a-Ga0.7Zr0.3O1.65 in contact with GaN | r²SCAN (remark: a learned potential made the glass) | insulator density 5.036 g/cm³ | insulator's optical permittivity 3.700
largely disordered IrZr on an a-ZrO2 substrate, with 7 interfacial O atoms per nm² | r²SCAN (remark: a learned potential made the glass; this method failed its lab check) | effective work function 3.898 eV
cubic InAs(110)/tetragonal CdSnAs2(110) stack | r2SCAN+rVV10 with HSE06 band edges (remark: not checked against measurements) | valence offset (film less substrate) -0.06 eV | conduction offset (film less substrate) 0.04 eV
cubic GaN(100)/cubic Sc2O3(100) | r2SCAN+rVV10 | work of separation 3.41 J/m² | shortest distance across 1.79 Å | interface dipole 0.92 eV